Calculated properties

| Compound | Space group | System | Theory | Remark | Isotropic ²⁷Al hyperfine coupling a [MHz] | Axial ²⁷Al hyperfine coupling b (A∥ = a + 2b) [MHz] |
|---|---|---|---|---|---|---|
| aluminium nitride | - | Ti_Al–C_N complex, charge +1, spin 1/2, about C3v symmetry, nucleus: Al with 4 N at 1.89 to 1.90 Å, 4.32 Å from the atom with the most spin, mean of 6 alike | PBEsol on HSE06 geometries | the isotropic part lacks core polarization | -0.48 | 0.68 |
| alpha-Al2O3 | R-3c | C on Al's site next to Si on Al's site, charge +1, spin 1/2, about C3 symmetry, nucleus: Al with 6 O at 1.88 to 1.96 Å, 2.76 Å from the atom with the most spin | DD-PBE0 on HSE06 geometries | the isotropic part lacks core polarization | -7.29 | 1.51 |